crystal  system  functional  remark  result
an O vacancy near the interface of GeO2 on Ge(110)  0.3 Å into the amorphous GeO2 from interface 1, at a site bonded to 2 Ge  hybrid DFT (HSE06)  one site in one model; one charge is only metastable; the carrier is trapped on other atoms nearby; a charge may be bound only by the small cell; this method missed its lab check; includes rebonding  vertical charge transition level above the Ge VBM (charge -1 → -2) 1.03 eV; E_relax after vertical transition (-1 → -2) 1.44 eV; configuration-coordinate difference ΔQ between the -1 and -2 charge states 21.9 amu^½ Å
a Ge dangling bond (backed by three Ge) near the interface of SiO2 on Ge(001)  1.0 Å into the Ge from interface 2  hybrid DFT (HSE06)  one site in one model; one charge is only metastable; this method failed its lab check on Si and SiC  vertical charge transition level above the Ge VBM (charge 0 → -1) 0.34 eV; E_relax after vertical transition (0 → -1) 0.41 eV; configuration-coordinate difference ΔQ between the 0 and -1 charge states 4.6 amu^½ Å